Computed values

Compound & Symmetry & Case & Method & Remark & Result \\
\hline
YInN2 & P4/mmm, tetragonal & - & SevenNet-0 (machine-learned potential) & - & V/N 14.0 Å^3/atom \\
Mn3Sn & P6_3/mmc, hexagonal & - & DFT (LDA) & - & net magnetic moment μ 1.22 μ_B/atom \\
ZrWS2 & Pmm2, orthorhombic & -1% strain applied along the [010] axis & rev-vdW-DF2 & doubtful & elastic strain energy 1.224 meV per atom \\
σ-dinickel diphosphate & P2_1/c, monoclinic & under biaxial strain of -2% in the (001) plane & HSEsol & not the ground state & net magnetic moment μ 0.36 μ_B/atom \\